DFT results

intermetallic Ti₂HgSn(110) surface (Pmmm, No. 47), d_slab = 7.3 Å | DFT-LDA | E_vac − E_F: 4.48 eV
MoReS₄ (molybdenum rhenium sulfide), two-dimensional crystal | PW91 | E_vac − E_F: 4.57 eV
Au5CuSn6 (P-3m1), (10-10) surface, 11.4 Å film | optB88-vdW | E_vac − E_F: 4.31 eV
ordered In₀.₂₅Al₀.₇₅As(100) surface (I4/mmm, No. 139), d_slab = 5.4 Å | DFT-LDA | E_vac − E_F: 5.05 eV